DFT results

* Sc4InN5 (space group I4/mmm), (110) surface, 9.1 Å film: PBE electron affinity χ 2.94 eV
* monoclinic InAl₄P₃As₂ (space group Cm), (0 1 0) face, slab thickness = 6.0 Å: PBE electron affinity χ 4.94 eV
* ZnSnO3 (space group C2/m), (100) surface, 6.3 Å film: HSE06@PBE electron affinity χ 5.41 eV
* GeSiO4 (space group P-421m), (100) surface, 6.5 Å film: PBEsol electron affinity χ 5.48 eV
* monoclinic KLaPdO₃ (space group C2/m), (1 0 0) face, slab thickness = 6.5 Å: PBE electron affinity χ 2.53 eV
* N-phase sodium metaniobate, (112̄0) face, slab thickness = 11.0 Å: PBEsol electron affinity χ 3.96 eV
* α-gallium sesquioxide (space group R3̄c), (0001) face, slab thickness = 6.7 Å: PBE0@PBE electron affinity χ 3.27 eV [experiment: Ga2O3 (C2/m): electron affinity 4 eV]
* AgBiO2 (space group C2/m), (010) surface, 3.5 Å film: HSE06 electron affinity χ 2.55 eV
* zinc-blende BP (space group F-43m), (110) surface, 6.4 Å film: HSE06 electron affinity χ 4.87 eV
* SnGe2STe2 (space group Cm), (010) surface, 4.2 Å film: HSE06@PBE electron affinity χ 3.68 eV
* zinc-blende SnGe, (1 1 0) face, 10.8 Å thick hydrogen-passivated film: vdW-DF-cx electron affinity χ 4.02 eV
* orthorhombic WMoTe₄ (space group Pmma), freestanding sheet, number of layers: 3: rev-vdW-DF2 electron affinity χ 4.06 eV
* trigonal SnGe₂SeTe₂ (space group P3m1), (112̄0) face, slab thickness = 4.2 Å: LDA electron affinity χ 4.18 eV
* trigonal MgZnO₂ (space group P3m1), (112̄0) face, slab thickness = 9.8 Å: SCAN electron affinity χ 3.39 eV
* monoclinic lithium vanadium oxyfluoride (space group C2/m), (1 1 0) face, slab thickness = 7.9 Å: r2SCAN+D3(BJ) electron affinity χ 2.55 eV
* HfZrO4 (space group Pmmn), (010) surface, 7.1 Å film: HSE06@PBE electron affinity χ 1.60 eV